DFT results

Compound, Case, Theory, Remark, Forward barrier from the adsorbed state [eV]
SiO2(101) surface in the α-cristobalite phase with a silanol number of 4.9 OH/nm² (single silanols), "etch step (*O)SiF3 + HCl(g) + NH3(g) → *OH + NH3(g) + SiClF3(g) (HCl breaking the last Si-O back bond, with NH3 as the proton's relay; once the site has reacted with 2 HF), 1.63 nm² cell", RPBE//r2SCAN+rVV10, r2SCAN+rVV10 missed its lab check on barriers; a higher saddle may lie on the way; a proton is already shared or passed in the adsorbed state; the saddle covers only a later part of the step, 1.88